Crystal & Case & Functional & Remark & Average length of the stretching bonds [Å] \\
\hline
(101) surface of α-cristobalite SiO$_2$ with 4.9 Q³ silanols/nm² & band of the Hf-O stretch of OH bonded to Hf (mixed with the motion of the slab's own bonds; Hf-O stretch of O bonded to Hf and Si; 2 modes per cell) at the reacting site after the step O-Hf(C5H5)2Cl* + H2O → O-Hf(C5H5)2(OH)* + HCl (earlier: HfCp2Cl2 binds at O-H and loses Cl as HCl), supercell cross-section 1.6 nm² & rev-vdW-DF2 & the product may have lower forms & 2.020 \\